Calculated properties

Sc-Nb-Co compound ScNbCo4 (F-43m, cubic) by vdW-DF-cx => DOS near EF (about ±0.2 eV) 1.284 states/eV per atom
Nb-Pd compound Nb5Pd (Cmmm, orthorhombic) by LDA => DOS near EF (about ±0.2 eV) 0.880 states/eV per atom
Ta4GaInC2 (P-6m2) by SOGGA => DOS near EF (about ±0.2 eV) 0.388 states/eV per atom
Ni-Ga-Sn compound NiGaSn (F-43m, cubic) by LDA => DOS near EF (about ±0.2 eV) 0.337 states/eV per atom, average electron speed at the Fermi level 9.618 10⁵ m/s
Pd-Ni-Sn compound PdNi2Sn (P4/mmm, tetragonal) by r²SCAN (remark: doubtful: the average over energy may be far from the value at the Fermi level itself, and can even change the other way) => DOS near EF (about ±0.2 eV) 0.587 states/eV per atom
Zr-Ag compound Zr4Ag (I4/mmm, tetragonal) by LDA => DOS near EF (about ±0.2 eV) 0.935 states/eV per atom
Pd-Ga compound Pd3Ga2 (I4/mmm, tetragonal) by HSE => DOS near EF (about ±0.2 eV) 0.264 states/eV per atom
tantalum monoxide (P4/nmm, tetragonal) by MS-PBEl => DOS near EF (about ±0.2 eV) 0.608 states/eV per atom, average electron speed at the Fermi level 4.227 10⁵ m/s
niobium chromium nitride NbCrN (P4/nmm, tetragonal), -2% [001] uniaxial strain by GGA-PBEsol => DOS near EF (about ±0.2 eV) 0.392 states/eV per atom, strain energy 7.297 meV per atom, tension-positive uniaxial stress -10.64 GPa
scandium telluride Sc2Te (I4/mmm, tetragonal), +3% equibiaxial strain in (001) by GGA-PBEsol => DOS near EF (about ±0.2 eV) 1.077 states/eV per atom, strain energy 14.75 meV per atom, average in-plane stress (tensile positive) 3.306 GPa
NiAs-type aluminum arsenide by BEEF-vdW => DOS near EF (about ±0.2 eV) 0.198 states/eV per atom, average electron speed at the Fermi level 6.810 10⁵ m/s
strontium silver lead sulfide SrAg2PbS4 (I-42m, tetragonal), uniaxial [100] strain of +1.5%, laterally clamped by TM => DOS near EF (about ±0.2 eV) 0.580 states/eV per atom
La-Au-Ga compound LaAuGa3 (I4mm, tetragonal), lattice parameters set to LaNiGa3 values by HSE => DOS near EF (about ±0.2 eV) 0.212 states/eV per atom
tantalum rhodium boride TaRh2B4 (Immm, orthorhombic), -1.5% [001] uniaxial strain by r2SCAN+D3(BJ)+SOC => DOS near EF (about ±0.2 eV) 0.206 states/eV per atom, strain energy 3.319 meV per atom, tension-positive uniaxial stress -7.597 GPa
lithium beryllium arsenide LiBeAs (P-6m2, hexagonal) by M11-L => DOS near EF (about ±0.2 eV) 0.176 states/eV per atom, average electron speed at the Fermi level 12.00 10⁵ m/s
MoMn3Ge2C2 (P3m1) by r²SCAN => DOS near EF (about ±0.2 eV) 0.530 states/eV per atom, spin polarization near the Fermi level 8.66 %, maximum site-projected spin moment 2.245 Bohr magnetons
Cu2In (I4/mmm) by r²SCAN => DOS near EF (about ±0.2 eV) 0.214 states/eV per atom, average electron speed at the Fermi level 12.55 10⁵ m/s, orientationally averaged unscreened plasma frequency 8.202 eV, ωp (basal plane) 8.784 eV, c-axis Drude plasma frequency 6.893 eV, orientationally averaged ρλ figure of merit 9.912 10⁻¹⁶ Ω m²
Ta-W compound Ta4W5 (P-3m1, trigonal) by r²SCAN => DOS near EF (about ±0.2 eV) 0.642 states/eV per atom
BaPt2Ga2 (I4/mmm) by vdW-DF2 => DOS near EF (about ±0.2 eV) 0.535 states/eV per atom
ruthenium boride Ru2B3 (P63/mmc, hexagonal) by r²SCAN => DOS near EF (about ±0.2 eV) 0.177 states/eV per atom
Ag-Al compound AgAl4 (C2/m, monoclinic) by GGA-PBEsol => DOS near EF (about ±0.2 eV) 0.349 states/eV per atom, orientationally averaged unscreened plasma frequency 9.011 eV, orientationally averaged ρλ figure of merit 7.665 10⁻¹⁶ Ω m²
Pt-Ag-Au compound Pt2AgAu5 (I4/mmm, tetragonal), -1% [110] uniaxial strain by GGA-PBEsol => DOS near EF (about ±0.2 eV) 0.437 states/eV per atom, strain energy 0.192 meV per atom, tension-positive uniaxial stress -0.400 GPa
ruthenium palladium phosphide RuPdP (F-43m, cubic) by GGA-PBEsol => DOS near EF (about ±0.2 eV) 0.389 states/eV per atom, average electron speed at the Fermi level 7.259 10⁵ m/s, Voigt–Reuss–Hill shear modulus 92.03 GPa, Young's modulus (Voigt–Reuss–Hill average) 244.4 GPa, elastic constant C11 466.2 GPa, elastic constant C12 122.2 GPa
tantalum iron cobalt silicide TaFeCoSi (F-43m, cubic) by HSE => DOS near EF (about ±0.2 eV) 0.093 states/eV per atom, spin polarization near the Fermi level 99.50 %, Voigt–Reuss–Hill shear modulus 108.6 GPa, Young's modulus (Voigt–Reuss–Hill average) 282.3 GPa, elastic constant C11 341.6 GPa, elastic constant C12 181.6 GPa